Simulation summary

r2SCAN+D3(BJ) gives Sb substituting for Te (site 1 of 2) in Pt4S3Se3Te2 (space group P1) (1 in 4) a lattice constant a of 3.729 Å, a lattice constant b of 6.500 Å, a lattice constant c of 10.78 Å, a mean distance from the doped site to its 3 nearest neighbours of 2.658 Å and a change in volume per atom of -2.475 %. DFT (LDA) gives a (10-10) film of Mg5Bi (about 8 Å thick ({11-20} on the underlying hexagonal axes)) a density of states within about 0.2 eV of the Fermi level of 0.435 states/eV per atom. DFT (r2SCAN) gives AcILa2O4 (space group P4/mmm, tetragonal) a volume of 21.7 Å³ per atom. DFT-PBEsol gives Ca6O8Ti (space group Fm-3m, cubic) a mean electronic relative permittivity of 3.892, a long-wavelength refractive index (mean over directions) of 1.973 and a birefringence (extraordinary less ordinary index) of 0.000. DFT (r2SCAN) predicts that C3GeSiSn (space group P1, triclinic) has a formation energy of 0.62 eV per atom. hybrid DFT (HSE06) gives Ag substituting for Pt (10-fold site) in Pt2ScY (space group P21/m, monoclinic) (1 in 16) a substitution energy of 2.13 eV. DFT-PBEsol predicts that the (001) surface of lacunar spinel V4GeSe8 (space group F-43m) (10.0 Å film) has a mean distance to the nearest neighbour of 2.408 Å, a distance between the film's outermost nuclei of 7.900 Å and a shortest distance between two atoms of 2.348 Å. vdW-DF2 predicts that La8Al2Sb2SeS3 (space group C2/m) has a density of states within about 0.4 eV of the Fermi level of 0.640 states/eV per atom. PET-MAD-S 1.6 (machine-learned potential) predicts that GePdSe4 (space group P2/m, monoclinic) (remark: doubtful: it includes the strain energy of another functional's geometry) has a formation energy of -0.21 eV per atom. LDA (VWN) predicts that manganese disilicide(001) surface (space group I4/mmm, tetragonal) (14.6 Å film) has a density of states within about 0.2 eV of the Fermi level of 0.912 states/eV per atom. DFT (r2SCAN) gives a neutral Rh vacancy defect (5-fold site) in BaGe4Rh6 (space group P-6m2, hexagonal) (33-atom cell) a mean outward shift of the defect site's first shell of neighbours of -0.003 Å and a largest shift of a host atom of 0.102 Å. BEEF-vdW predicts that Mo7NbTa (space group Fmm2, orthorhombic) has a volume of 16.3 Å³ per atom.